amorphous InGaZnO4, O atom (bonded to 1 In, 1 Ga and 1 Zn; 3.22 Å from the defect) at interstitial H (charge +1; as a hydroxyl; nearest metals In at 2.6 Å, In at 2.6 Å, In at 2.8 Å, Ga at 3.3 Å and In at 3.3 Å)
functional: r²SCAN
remark: such values missed their lab check; a learned potential made the glass
NQCC C_Q for ¹⁷O: 4.41 MHz
asymmetry parameter η of the electric field gradient tensor: 0.42